[optB88-vdW] tetragonal Rh₄FeZrMg₂ (#123): electronic DOS in a window of about ±0.4 eV centered on the Fermi energy = 0.423 states/eV per atom, spin polarization near the Fermi level = -18.10 %, maximum local spin moment = 3.159 Bohr magnetons
[PBEsol] AgCuFe2O4 (P-6m2), Mn substituting for Ag, 1 in 4 (remark: doubtful: it relaxed to a cell whose proportions differ from the given one's by over 8%): electronic DOS in a window of about ±0.4 eV centered on the Fermi energy = 0.647 states/eV per atom, spin polarization near the Fermi level = -82.14 %, net μ_spin per cell = 12.27 Bohr magnetons, maximum local spin moment = 3.367 Bohr magnetons